Calculated properties

Cu6PtNi (P4/mmm) | LDA | DOS within ~0.2 eV of EF 0.488 states/eV per atom
TiCrC2 (P4/mmm) | SCAN (remark: not the ground state) | DOS within ~0.2 eV of EF 0.446 states/eV per atom | mean Fermi velocity ⟨vF⟩ 3.196 10⁵ m/s | DOS spin polarization near EF 66.43 % | maximum spin magnetic moment on a single atom 1.996 Bohr magnetons
Nb3Co2NiSi3 (P3m1) | GGA-PBE | DOS within ~0.2 eV of EF 0.526 states/eV per atom
SrCuHfO4 (I4mm) | GGA-PBEsol | DOS within ~0.2 eV of EF 0.094 states/eV per atom
copper (Im-3m) | rSCAN | DOS within ~0.2 eV of EF 0.300 states/eV per atom | mean Fermi velocity ⟨vF⟩ 11.31 10⁵ m/s
Pr2MoN2O2 (P-6m2), at 2.5 GPa | r²SCAN | DOS within ~0.2 eV of EF 1.316 states/eV per atom | maximum spin magnetic moment on a single atom 1.916 Bohr magnetons
ScInSe2Te, freestanding sheet, on the lattice of ScAsSe2Te | LDA | DOS within ~0.2 eV of EF 0.249 states/eV per atom
Heusler MnNi2Ge (Fm-3m), +3% uniaxial strain along [001] | GGA-PBE | DOS within ~0.2 eV of EF 0.671 states/eV per atom | mean Fermi velocity ⟨vF⟩ 3.935 10⁵ m/s | DOS spin polarization near EF -25.74 % | maximum spin magnetic moment on a single atom 3.260 Bohr magnetons
MnSnSe3 (R3), +1% uniaxial strain along [0001] | GGA-PBEsol | DOS within ~0.2 eV of EF 0.409 states/eV per atom | DOS spin polarization near EF 9.48 % | maximum spin magnetic moment on a single atom 3.903 Bohr magnetons
La2NiSiS6 (P4/mmm) | GGA-PBE | DOS within ~0.2 eV of EF 0.298 states/eV per atom
ordered Sn0.625Si0.375 (P3m1) | GGA-PBEsol | DOS within ~0.2 eV of EF 0.158 states/eV per atom
ordered NiGe0.4Si0.6 (C2/m) | GGA-PBEsol | DOS within ~0.2 eV of EF 0.477 states/eV per atom